{"compound": "Ru", "space_group": "P63/mmc", "system": "Cu-F pair (Cu on Ru's site and F off-centre on a vacant Ru site), 96-site supercell, 2.19 Å apart, on lattice sites 2.71 Å apart, sharing 3 host neighbours, F beside 3 Ru", "method": "r2SCAN meta-GGA", "remark": "this method missed its lab check on indium's pairs in Cu and Ag; may include binding to the vacancy beside F", "E_bind (> 0 attractive, < 0 repulsive) [eV]": 0.376}